First-principles data

Within optB88-vdW//rev-vdW-DF2, the dissociation of adsorbed HCOOH into adsorbed HCOO and H on Rh(111) at an EtCp precoverage of 1.9 nm⁻² (slab area 1.57 × 10⁻¹⁴ cm² per cell) (remark: not checked against measurements) is found to have an energy of reaction with all species adsorbed separately of -0.73 eV.
substitutional B on an Si site at the coincidence interface between tetragonal MoSi2(110) and TiN(001) (1 solute per 1.06 nm², 6:12 surface unit cell match, twist angle 1.7°, TiN strain 2.7% and -3.8%) was studied in r2SCAN (remark: not checked against measurements; an idealized interface, with no sites tried inside the TiN), where its ΔE_seg (substitutional site in bulk MoSi2 → TiN fracture surface, < 0 if bound) equals 1.19 eV.
Within r2SCAN, interstitial Au in α-quartz SiO2 (P3221) (remark: this charge state isn't settled) is found to have a Bader charge of the Au atom in charge state -2 of -0.76 e.
An O atom (bonded to 2 In and 1 Ga at 2.07 to 2.28 Å) in amorphous indium gallium zinc oxide with an atomic ratio of In:Ga:Zn = 10:1:1 (no defects, quench #7) was studied in r2SCAN (remark: such values missed their lab check; a learned potential made the glass), where its C_Q(¹⁷O) equals -4.15 MHz and its electric field gradient asymmetry parameter equals 0.60.
The reaction Ru(EtCp)2 → C14H17Ru* + H* (dissociative adsorption) on bare Ir(111) (1.02 nm² cell) was studied in transition-state theory on rev-vdW-DF2//r2SCAN+rVV10 (remark: r2SCAN+rVV10 missed its lab check on barriers; a lower path may exist; other bonds change too), where its log k (base 10, s⁻¹) referenced to the adsorbed state, T = 100 °C equals 2.4, its log k (base 10, s⁻¹) referenced to the adsorbed state, T = 200 °C equals 4.5, its log k (base 10, s⁻¹) referenced to the adsorbed state, T = 300 °C equals 5.9 and its log k (base 10, s⁻¹) referenced to the adsorbed state, T = 400 °C equals 6.9.
F migration along the Ti-terminated Ir(111)/TiN(111) coincidence interface (near-coincidence 16:13 cell, rotated through 13.9°, TiN layer under 0.8% and 0.8% in-plane strain) was studied in r2SCAN (remark: this method missed its lab check; an idealized interface), where its relative stability of substitutional F (energy above the lowest-energy F state there) equals 0.05 eV and its excess energy of F on an interstitial site over the most favorable F configuration there equals 0.00 eV.
Within rev-vdW-DF2, an ordered monolayer of the carboxylic acid C13H26O2 (R-COOH → RCOO* + ½ H2, R = dodecyl) on bare Nb(110) (remark: not checked against measurements; a small difference, which magnifies errors; at one density or more, a carboxylate has bent over, and binds through its carbon too) is found to have an energy change per molecule added on taking the packing density from 3.72 to 4.34 per nm² (negative if energy is released) of -3.3 eV and an energy change per molecule added on taking the packing density from 4.34 to 5.21 per nm² (negative if energy is released) of -2.8 eV.
Within r2SCAN on HSE06 geometries, Si on Al's site next to a vacancy of N in wurtzite AlN (P63mc) (charge -1, spin 1/2, about Cs symmetry, nucleus: Si with 3 N at 1.83 to 1.87 Å, part of the defect, 2.78 Å from the atom with the most spin) is found to have an integrated spin magnetization in the atom's Voronoi volume of 0.081 electrons.
C on Al's site next to Cl on O's site in alpha-Al2O3 (R-3c) (charge +1, spin 1/2, about C1 symmetry, nucleus: Cl with 3 Al at 2.13 to 2.27 Å and 1 C at 2.39 Å, part of the defect, 2.39 Å from the atom with the most spin) was studied in DD-PBE0 on HSE06 geometries (remark: the isotropic part lacks core polarization), where its a_iso(³⁵Cl) equals 64.4 MHz and its ³⁵Cl dipolar hyperfine constant T (A∥ = a_iso + 2T) equals 6.07 MHz.
Within HSE06, interstitial O near the interface of SiO2 on 4H-SiC(11-20) (1.4 Å into the 4H-SiC from interface 1, bonded to 2 Si at charge +2, bonded to 3 Si at charge -2) (remark: one site in one model; includes a wider rearrangement of the stack; the defect moves or rebonds away from this site; this method missed its lab check) is found to have a U_eff (q = -1) of -0.49 eV.
Within DD-PBE0 on HSE06 geometries, substitutional Ir on the Ga site (Ir_{Ga}) in indium gallium zinc oxide (P2/m) (Ga and Zn ordered in rows, charge 0, spin 1, about Cs symmetry, nucleus: Ga with 5 O at 1.91 to 2.04 Å, 3.12 Å from the atom with the most spin) is found to have a ⁶⁹Ga quadrupole coupling constant of 11.3 MHz and an integrated spin magnetization in the atom's Voronoi volume of -0.002 electrons.
S on N's site next to interstitial H in wurtzite GaN (P63mc) (net spin 1 μB at charge +1 and 0 μB at charge 0, in a metastable form at charge +1) was studied in DD-r2SCAN (remark: one charge is never the lowest (negative U); the pair isn't bound at some charges; from an extrapolated curve; such barriers missed their lab check, and real ones can be far lower), where its height of the crossing point above the initial-state minimum in the configuration coordinate diagram, electron capture at q = +1 equals 0.21 eV.
interstitial H near the interface of GeO2 on Ge(110) (7.7 Å into the Ge from interface 1, bonded to 2 Ge at charge +1, bonded to 1 Ge at charge -1) was studied in r2SCAN (remark: one site in one model; one charge is only metastable; its depth differs with its charge; the same calculation in HSE06 missed its lab check), where its 0/-1 CTL with respect to the VBM of Ge equals -0.05 eV.
Within HSE06, a Si–W defect pair (Si_{Hf}–W_{Hf}) in hafnium zirconate (Pc) (polar orthorhombic phase, Hf and Zr in alternate (001) planes, charge 0, spin 1, about C1 symmetry, nucleus: Zr with 7 O at 2.06 to 2.26 Å, 3.35 Å from the atom with the most spin) (remark: hardly checked against measurements for such a metal; the isotropic part is numerically unsure by about 3 MHz; the isotropic part lacks core polarization) is found to have a smallest-magnitude principal value of the ⁹¹Zr hyperfine tensor of -7.92 MHz, a ⁹¹Zr principal hyperfine coupling constant of intermediate magnitude of -8.78 MHz and a ⁹¹Zr hyperfine interaction tensor eigenvalue of greatest magnitude of -9.23 MHz.
Within LC-ωPBE-D3(BJ)/SMD//B3LYP-D4, the oxidation of the Si–Si bond in the silicon cluster model SiH(SiH3)2-SiH3 by HO2⁻ in aqueous solution (non-concerted oxidation, 1 mol dm⁻³ etchant, no further explicit water molecules) (remark: this method missed its lab check; with so few waters the separated reactants lie too high, so the etchant seems too reactive) is found to have a G(reactant complex) − G(separated reactants) at 25 °C of 25.5 kJ mol⁻¹, a ΔG(INT) vs. separated reactants (adduct, 25 °C) of 5.0 kJ mol⁻¹, a Gibbs free energy change from the free reactants to the second transition state (Si–O bond forms as the Si–Si and O–O bonds break) at 25 °C of 42.5 kJ mol⁻¹ and a Gibbs free energy of the product complex relative to the separated reactants at 25 °C of -486.0 kJ mol⁻¹.
Within RPBE ΔSCF on r2SCAN+rVV10 geometries, an N atom (in C2H6N; bonded to 2 C, and to 2 Re of the surface) of the adsorbed product of the step SiMe3(NMe2) → SiMe3* + NMe2* on uncovered (0001) face of rhenium (adsorbate coverage of 0.95 per nm²) (remark: its lab check passed, but had no case like this; the product may have lower forms) is found to have a N 1s core-level binding energy relative to EF (calibrated against one experimental peak) of 398.57 eV.
the homogeneous gas-phase protolytic reaction between SiH(CH3)3 and H2 producing SiH2(CH3)2 and CH4 was studied in transition-state theory with Eckart tunneling on PW6B95-D3(BJ)//ωB97X-D3(BJ) (remark: the same calculation in ωB97M-V missed its lab check on rates), where its log10 k at 100 °C (high-pressure limit, k in cm³ molecule⁻¹ s⁻¹) equals -51.8, its log10 k at 200 °C (high-pressure limit, k in cm³ molecule⁻¹ s⁻¹) equals -43.6, its log10 k at 300 °C (high-pressure limit, k in cm³ molecule⁻¹ s⁻¹) equals -38.2 and its log10 k at 400 °C (high-pressure limit, k in cm³ molecule⁻¹ s⁻¹) equals -34.3.
A Hf–O defect pair (Hf_{In}–O_{i}) in bixbyite diindium trioxide (Ia-3) (charge -1, C1 symmetry, local vibrational mode: the 2nd highest of 5) was studied in r2SCAN, where its fraction of the mode's kinetic energy on one O atom 2.55 Å from the defect O atom equals 0.30, its fraction of the mode's kinetic energy on one O atom 2.49 Å from the defect O atom equals 0.28, its proportion of the vibrational mode's kinetic energy localised on the oxygen of the defect equals 0.16, its kinetic energy distribution (KED) fraction for one oxygen atom in the vicinity of the defect equals 0.05, its fraction of the mode's kinetic energy on one O atom 2.46 Å from the defect O atom equals 0.04 and its fraction of the mode's kinetic energy on one O atom 2.64 Å from the defect O atom equals 0.04.
diffusion of subsurface F toward the Al-terminated Al3Ti(110) surface (1.4 F nm⁻², initial state: lowest-energy site 2.15–5 Å deep, final state: lowest-energy site ≤ 2.15 Å deep) was studied in r2SCAN+rVV10 + harmonic transition-state theory on rescaled rev-vdW-DF2 geometries and vibrations (remark: not checked against measurements; almost no barrier, so only a formal rate), where its log₁₀[k(200 °C)/s⁻¹] equals 12.3, its log₁₀[k(300 °C)/s⁻¹] equals 12.4 and its log₁₀[k(400 °C)/s⁻¹] equals 12.5.
the reaction CCHCHCHCHC* → 2 CHCHC* on Si/Ti-terminated C54-TiSi2(131) (axes a < b < c) was studied in RPBE//rev-vdW-DF2, where its reaction barrier measured from the adsorbed reactant equals 1.14 eV.
Within r2SCAN, a copper atom occupying a boron lattice site in cubic boron arsenide (charge -2) (remark: such values missed their lab check, which had only other elements; one k-point can split like atoms by about 0.3 eV) is found to have a ΔEB(B 1s) relative to the perfect crystal (initial state, mean of 11 atoms 3.4 Å from the defect centre) of -0.88 eV.
Si on Ru's site in Ru2Al3 (I4/mmm) (rich limits set by the pure elements or spontaneous vacancies, ignoring other compounds) was studied in optB86b-vdW on r2SCAN geometries (remark: not checked against measurements; may not be converged with the cell's size), where its Si impurity formation energy in the Ru-rich limit, referenced to bulk Si equals 2.03 eV and its Si impurity formation energy in the Al-rich limit, referenced to bulk Si equals 0.36 eV.
Within DD-r2SCAN, substitutional Ge on the La site (Ge_{La}) in hexagonal lanthanum sesquioxide (spin-polarized, total moment 1 μB at charge state 0 and 0 μB at charge state -1, not the lowest-energy structure but a metastable one at charge state 0) (remark: one charge is never the lowest (negative U)) is found to have a generalised configuration coordinate offset ΔQ between the 0 and -1 charge states of 2.89 amu^½ Å and a largest atom displacement on changing charge state, 0/-1 of 0.29 Å.
Within harmonic transition-state theory on rev-vdW-DF2, the reaction MoCp(CO)2(NO)* → Mo(CO)2(NO)* + (Cp)* on Mo(321) precovered with 10.8 H per nm² (slab area 1.67 × 10⁻¹⁴ cm² per cell) (remark: this method missed its lab check on clean surfaces' barriers; the barrier may be far too high, as the path may not begin at the reactant's lowest pose; only an estimate, as no saddle converged; may be too fast, as any rise to the separated fragments isn't counted) is found to have a log10(reaction probability per collision from the gas) at 300 °C, site blocking by the layer ignored of 0.0.
An In atom (bonded to 6 O at 2.03 to 2.57 Å) in amorphous In-Ga oxide (In:Ga = 2:1) (defect-free, quenched sample 8) was studied in HSE06 on r2SCAN geometries (remark: such values missed their lab check, which had only other elements; a learned potential made the glass), where its QCC C_Q for In-115 equals -411 MHz.
gaseous Ni(OAc)2 (name: bis(acetato)nickel) was studied in binary-encounter-Bethe (BEB) theory on G0W0 levels//ωB97X-D3(BJ) (remark: not checked against measurements; a ground state's spin is unsure), where its electron collisional ionisation rate coefficient in a Maxwellian plasma with kT_e = 2 eV equals 2.1e-16 m³/s, its electron collisional ionisation rate coefficient in a Maxwellian plasma with kT_e = 3 eV equals 2.1e-15 m³/s, its electron collisional ionisation rate coefficient in a Maxwellian plasma with kT_e = 5 eV equals 1.6e-14 m³/s and its electron collisional ionisation rate coefficient in a Maxwellian plasma with kT_e = 10 eV equals 1e-13 m³/s.
The reaction Ge-Ge + H2 → Ge-H + H-Ge of one molecule with one Ge-Ge bond in GeSe glass (at one 2.65 Å bond picked for a low transition state, with the attacked Ge bonded to 2 Se and 2 Ge, and the leaving Ge to 2 Se and 2 Ge at angles of 92°, 114° and 116° to the bond, with the molecule beside it, before it reacts) was studied in r2SCAN+rVV10 (remark: a learned potential made the glass), where its Bader charge on the attacked Ge atom equals 0.49 e, its partial charge (Bader) on the leaving Ge equals 0.49 e, its QTAIM charge of the molecule's attacking H atom equals -0.05 e and its AIM charge on the hydrogen atom being transferred equals 0.01 e.
the tetragonal polymorph of Hf0.5Zr0.5O2 (P42/nmc) with 12.5% of its cation sites taken by La and 6.25% by Mo (stress-free, Hf13Zr13La4Mo2O64 SQS supercell, one configuration) was studied in r2SCAN+rVV10 (remark: not checked against measurements; the tetragonal cell is distorted, and is tetragonal only on average), where its tr(ε∞)/3 equals 4.95.
An O atom (bonded to 1 Ga and 3 Zn at 1.85 to 2.15 Å) in amorphous indium gallium zinc oxide with an atomic ratio of In:Ga:Zn = 1:1:2 (no defects, quench #8) was studied in HSE06 on r2SCAN geometries (remark: such values missed their lab check; a learned potential made the glass), where its C_Q(¹⁷O) equals 2.77 MHz.
Within PBE0-D3(BJ)//ωB97X-D3(BJ), the gas-phase reaction Hf(N(CH3)2)3Cp + cyclo[NHSiH2NHSiH2] → Hf(NHSiH2NHSiH2(cyclo[CHCHCHCHCH]))(N(CH3)2)3 (second reactant: a molecular model of a silazane ring of two Si; surface modeled: silicon nitride) (remark: not checked against measurements; another of the model's groups binds in the highest saddle, which may lie too low; a structure keeps a stray imaginary mode; part of the path wasn't followed, so the barrier may be higher) is found to have a Δ‡H at 298 K (singlet PES, referenced to separated reactants) of 47.9 kJ mol⁻¹.
Within HSE06 on r2SCAN geometries, an O atom (bonded to 3 Ga; 3.86 Å from the defect) at an O vacancy (charge 0; the missing O was bonded to 3 Ga; nearest metals Ga at 1.4 Å, Ga at 1.6 Å, Ga at 2.0 Å, Ga at 2.8 Å and Zn at 3.1 Å) in amorphous Ga-Zn oxide (Ga:Zn = 5:1) (remark: such values missed their lab check; a learned potential made the glass) is found to have a C_Q(¹⁷O) of 5.72 MHz.
Within rev-vdW-DF2, AlH(CH3)2/RuAl(100) (Al termination, CO precoverage 11.2 nm⁻²) (slab area 1.07 × 10⁻¹⁴ cm² per cell) (remark: an adsorbed state may be short-lived) is found to have an Al–C bond length in the adsorbate of 1.96 Å and an Al–H bond length in the adsorbate of 1.60 Å.